Computed values

r²SCAN with HSE06 band edges gives ZnInGaO4 (R3m) a p-type doping limit above the VBM of 2.03 eV and an E$_C$ − E$_F$ at the n-type dopability limit of -0.40 eV.
r²SCAN with HSE06 band edges predicts that Lu$_2$ZrO$_5$ (#63) has a p-type doping limit above the VBM of 2.10 eV and an E$_C$ − E$_F$ at the n-type dopability limit of 0.85 eV.
r²SCAN+rVV10 with HSE06 band edges gives AuAlSe2 (Ibam) a p-type doping limit above the VBM of -1.08 eV and an E$_C$ − E$_F$ at the n-type dopability limit of 1.30 eV.
r²SCAN with HSE06 band edges gives Cu$_2$ZnIn$_2$S$_5$ (#8) a p-type doping limit above the VBM of 0.10 eV and an E$_C$ − E$_F$ at the n-type dopability limit of 0.18 eV.
r²SCAN with HSE06 band edges predicts that CaTe2O5 (P21/c) has a p-type doping limit above the VBM of 1.41 eV and an E$_C$ − E$_F$ at the n-type dopability limit of 1.31 eV.
r²SCAN with HSE06 band edges gives Dy$_2$OS$_2$ (#62) a p-type doping limit above the VBM of 0.42 eV and an E$_C$ − E$_F$ at the n-type dopability limit of -0.44 eV.
r²SCAN with HSE06 band edges predicts that LiCl·H$_2$O (#63) (remark: only lower bounds) has a p-type doping limit above the VBM of 0.98 eV and an E$_C$ − E$_F$ at the n-type dopability limit of 2.80 eV.
r²SCAN with HSE06 band edges predicts that Sr3WO6 (R-3) (remark: only lower bounds) has a p-type doping limit above the VBM of 1.12 eV and an E$_C$ − E$_F$ at the n-type dopability limit of 0.08 eV.
r²SCAN+rVV10 with HSE06 band edges gives TeSe$_5$ (#5) a p-type doping limit above the VBM of -0.31 eV.
r²SCAN+rVV10 with HSE06 band edges predicts that GaAlTe3 (Cc) has a p-type doping limit above the VBM of -0.17 eV and an E$_C$ − E$_F$ at the n-type dopability limit of 0.02 eV.
r²SCAN with HSE06 band edges gives YCuS$_2$ (#62) a p-type doping limit above the VBM of 0.50 eV and an E$_C$ − E$_F$ at the n-type dopability limit of 1.24 eV.
r²SCAN+rVV10 with HSE06 band edges predicts that Cd$_4$Se$_3$S (#31) has a p-type doping limit above the VBM of -0.14 eV and an E$_C$ − E$_F$ at the n-type dopability limit of -0.86 eV.